Simulation summary

## tetragonal BaNi2Ti2O7 (I4/mmm, tetragonal)
r2SCAN results
remark: not the ground state
softest optical mode frequency at q = 0 (negative if unstable): -248.1 cm-1

## monoclinic HfSnS4 (P2/m, monoclinic)
r2SCAN+D3(BJ) results
density ρ: 5.146 g/cc
mean nearest-neighbor separation: 2.544 angstrom
average distance between Hf and its 6 nearest neighbours: 2.555 angstrom
average distance between Sn and its 6 nearest neighbours: 2.569 angstrom

## cubic Mo6GaSi (Pm-3, cubic)
HSE03 results
mean density of states in a window of roughly ±0.2 eV centred on EF: 0.389 states/eV per atom

## orthorhombic TaNb2Cr2Mo (Cmmm, orthorhombic), +2.4% biaxial strain in the (010) plane, other dimensions held
r2SCAN results
mean density of states in a window of roughly ±0.2 eV centred on EF: 0.822 states/eV per atom
strain energy Es: 25.96 meV atom⁻¹
mean in-plane normal stress in the tension-positive convention: 10.53 GPa

## hexagonal LaPtSn (P-6m2, hexagonal), -2.4% biaxial strain in the (11-20) plane
HSE06 results
calculated band gap Eg: 0.00 eV

## orthorhombic La2Al3Si (Pmm2, orthorhombic)
PBEsol results
polycrystalline transverse sound velocity: 3.452 km s⁻¹
Debye temperature from elastic wave velocities: 396.5 K

## cubic ScIrRhGa (F-43m, cubic)
PBEsol results
compression modulus: 199 GPa

## tetragonal ZnAl2SnN4 (I-4, tetragonal)
HSE06 results
calculated band gap Eg: 3.04 eV

## Cu6AlGa (P-6m2)
r2SCAN results
enthalpy of formation: -0.15 eV/atom

## trigonal Ti2W7 (P-3m1, trigonal)
optB88-vdW results
calculated band gap Eg: 0.00 eV

## tetragonal TiNb2Al2 (P4/mbm, tetragonal)
SCAN results
mean density of states in a window of roughly ±0.2 eV centred on EF: 0.757 states/eV per atom

## NaSbTe2 (R3m)
PBEsol results
remark: doubtful
static relative permittivity: 43.0

## monoclinic SrPbHgO2ICl (Cm, monoclinic)
HISS+SOC results
calculated Eg (direct): 3.647 eV

## Al5PSb4 (R3m), at 4.5 GPa
HSE03 results
calculated band gap Eg: 0.89 eV

## TiMo7 (P4/mmm), -3% biaxial strain in the (001) plane, other dimensions held
N12 results
calculated band gap Eg: 0.00 eV

## tetragonal CeCoGe3 (I4mm, tetragonal), +1% uniaxial strain along [100], other dimensions held
HSE06 results
mean density of states in a window of roughly ±0.2 eV centred on EF: 0.410 states/eV per atom
strain energy Es: 0.800 meV atom⁻¹
σ_uniaxial (tensile > 0): 1.724 GPa

## rhombohedral ordered HgSe0.2Te0.8 (R3m, rhombohedral)
PBEsol results
volume per atom: 33.3 Å³/atom

## In2GaAsP2 (Imm2)
HSE06 results
calculated band gap Eg: 1.30 eV

## HfTiCN (P2/m)
PBEsol results
softest optical mode frequency at q = 0 (negative if unstable): 121.3 cm-1
λ: 0.458
mean free path of electrons at 300 K: 7.118 nm

## AuSbS (Pmn21)
PBEsol results
enthalpy of formation: -0.11 eV/atom

## trigonal AlB2P3 (P3m1, trigonal), at 8 GPa
GW (G₀W₀@r2SCAN) results
calculated band gap Eg: 0.75 eV

## hcp elemental cadmium, -0.75% uniaxial strain along [11-20]
MACE-MPA-0 (machine-learned potential) results
softest optical mode frequency at q = 0 (negative if unstable): 28.61 cm-1

## Ir6SiGe (I-42m)
LDA results
mean density of states in a window of roughly ±0.2 eV centred on EF: 0.562 states/eV per atom

## orthorhombic TiMoRuPt (Pmmm, orthorhombic)
HSE06 results
mean density of states in a window of roughly ±0.2 eV centred on EF: 0.789 states/eV per atom
⟨vF⟩: 5.356 10⁵ m/s